First-principles data

PBEsol+D3(BJ) gives BaLaAuO4 (I4mm) an electronic density of states near the Fermi level (within about 0.2 eV) of 0.392 states/eV per atom.

MS-B86bl gives WV (Fd-3m) an electronic density of states near the Fermi level (within about 0.2 eV) of 0.914 states/eV per atom.

LDA predicts that BaSrZn2SiSn (P3m1) has an electronic density of states near the Fermi level (within about 0.2 eV) of 0.280 states/eV per atom.

HSE06+D3(BJ) predicts that TiPtSTe3 (Pm) has an electronic density of states near the Fermi level (within about 0.2 eV) of 0.094 states/eV per atom, a G_VRH of 28.71 GPa, a Young's modulus (Voigt–Reuss–Hill average) of 71.65 GPa and a Voigt-Reuss-Hill Poisson ratio ν_VRH of 0.248.

r2SCAN gives NbVN (P4/nmm) an electronic density of states near the Fermi level (within about 0.2 eV) of 0.479 states/eV per atom, a Drude ħω_p (rms average over x, y and z) of 5.375 eV, a basal-plane Drude plasma energy ħω_p of 6.187 eV, a ħω_p,c of 3.181 eV, a ρ × λ (directional average) of 9.486 10⁻¹⁶ Ω m² and a ρλ figure of merit for basal-plane transport of 7.301 10⁻¹⁶ Ω m².

AM05 gives BaMgGa (P4/nmm) (on the lattice of BaMgSi) an electronic density of states near the Fermi level (within about 0.2 eV) of 0.724 states/eV per atom.

HSE06 gives AgGa (R-3m) an electronic density of states near the Fermi level (within about 0.2 eV) of 0.315 states/eV per atom and an average Fermi velocity of 11.21 10⁵ m/s.

PBEsol gives PdSb2 (Pnnm) an electronic density of states near the Fermi level (within about 0.2 eV) of 0.420 states/eV per atom, a G_VRH of 30.84 GPa, a Young's modulus (Voigt–Reuss–Hill average) of 83.70 GPa, a Drude ħω_p (rms average over x, y and z) of 4.628 eV, a ρ × λ (directional average) of 15.79 10⁻¹⁶ Ω m² and a Voigt-Reuss-Hill Poisson ratio ν_VRH of 0.357.

r²SCAN+SOC gives Nb4Au (Fmmm) an electronic density of states near the Fermi level (within about 0.2 eV) of 0.874 states/eV per atom.

LDA gives RuCuAl4 (P3m1) an electronic density of states near the Fermi level (within about 0.2 eV) of 0.548 states/eV per atom.

WC predicts that YC2 (P6/mmm) (on the lattice of YB2) has an electronic density of states near the Fermi level (within about 0.2 eV) of 0.451 states/eV per atom and an average Fermi velocity of 6.621 10⁵ m/s.

r²SCAN-L predicts that Pd (Fm-3m) (+1.6% uniaxial strain along [111], other dimensions held) has an electronic density of states near the Fermi level (within about 0.2 eV) of 2.338 states/eV per atom, an average Fermi velocity of 2.699 10⁵ m/s, a Drude ħω_p (rms average over x, y and z) of 6.910 eV, a basal-plane Drude plasma energy ħω_p of 7.007 eV, a ħω_p,c of 6.713 eV and a ρ × λ (directional average) of 4.572 10⁻¹⁶ Ω m². Experiment gives unstrained Pd (Fm-3m) a plasma energy of 5.67 eV (from infrared Drude fit, optical), a plasma energy of 6.5 eV (crystalline, Drude range up to 0.16 eV, damping 0.16 eV, optical) and a plasma energy of 6.5 eV (crystalline, Drude fit).